At the r2SCAN meta-GGA level, CaPd$_{3}$Bi$_{3}$ (C2/m) shows a states at Fermi level with spin-orbit coupling of 0.36 per eV per atom. At the r2SCAN meta-GGA level, V$_{2}$MoFe (P4/mmm) shows a mean interband ε2 from 800 to 2500 nm of 38. According to r2SCAN meta-GGA, Ca$_{5}$Cu$_{2}$Ir$_{2}$O$_{12}$ (P1) has an effective density of valence states at 300 K of 9.7e+19 per cm³, a distance to the next valence band of its spin of 0.39 eV and a distance to the valence top of the other spin of 0.05 eV. At the r2SCAN meta-GGA level, Yb$_{2}$MgOsO$_{6}$ (R$\bar{3}$) shows a field gradient Vzz (Mg) of 0.68 ×10²¹ V/m², a field gradient's asymmetry (Mg) of 0.05, a quadrupole coupling size (Mg) of 3.27 MHz, a highest NQR line (Mg) of 0.981 MHz, a field gradient Vzz (O) of 5.35 ×10²¹ V/m² and a field gradient's asymmetry (O) of 0.42. At the r2SCAN+U level, Pb2Mn3(HPO4)2(PO4)2 (P21/c) shows a nearest neighbours (H–O) of 1.05 Å, a nearest neighbours (P–O) of 1.52 Å, a nearest neighbours (Mn–O) of 2.10 Å and a nearest neighbours (Pb–O) of 2.49 Å. According to r2SCAN with spin–orbit coupling, Ba2MgF6 (P21/c) has a valence spin splitting of 0.00 meV, a valence spin splitting coefficient α of 0.00 eV Å, a conduction spin splitting of 0.00 meV and a conduction spin splitting coefficient α of 0.00 eV Å. According to r2SCAN meta-GGA, Cs2CuF4 (Cmce) has an electron density of states mass of 18 m_e, an effective density of conduction states at 300 K of 2e+21 per cm³, a distance to the next conduction band of its spin of 0.00 eV, a distance to the conduction bottom of the other spin of 2.70 eV, a hole mass of 8.0 m_e and a hole density of states mass of 10 m_e. According to r2SCAN meta-GGA, Hf$_{3}$Ni$_{2}$Si$_{3}$ (Cmcm) has a states at the Fermi level of 0.40 per eV per atom.